First-principles data

Cu2GeS2Se in Imm2
functional: PBEsol
remark: without LO-TO splitting
highest optical phonon frequency at Γ: 377 1/cm

AlB2-type HfB2 in P6/mmm, tantalum on the hafnium site, 1 in every 8 substituted
functional: LDA+SOC
electronic DOS in a window of about ±0.4 eV centered on the Fermi energy: 0.129 states/eV per atom

TiW2Mn in F-43m, molybdenum on the manganese site, 1 in every 8 substituted
functional: PET-OMat-S (machine-learned potential)
energy of substitution: 0.2 eV

Nb2Se3 in P3m1, sheet, 1L
functional: optB88-vdW
remark: doubtful: it includes the strain energy of another functional's geometry
formation energy: -0.7 eV/atom

ZrIrP in Pnma, (100) surface plane, 13.0 Å slab
functional: GAM
calculated band gap Eg: 0.0 eV

TaNb7As3P5 in C2, neutral arsenic vacancy defect (next to 4 Nb and 2 Ta), calculated in a cell of 32 atoms
functional: r2SCAN
average outward displacement of the defect's nearest neighbors: -0.015 Å
maximum host-atom displacement: 0.053 Å

In3P2Sb in Cm, tin on the indium site (site 1 of 6), 1 in every 18 substituted
functional: r2SCAN
unit-cell parameter a: 14.36 Å
b: 4.353 Å
lattice constant c: 12.26 Å
mean dopant-site bond length (CN = 4): 2.695 Å
volumetric strain based on volume per atom: 0.589 %

Mg14NbBi in P-6m2, neutral magnesium vacancy defect (next to 10 Mg and 2 Nb), 48-atom cell, μi = μi(pure element)
functional: LDA
remark: doubtful: it includes the strain energy of another functional's geometry
defect formation energy: 1.4 eV